Computed values

According to LDA, Mo6MnFeAl4 in I4mm has a computed band-gap energy of 0.00 eV.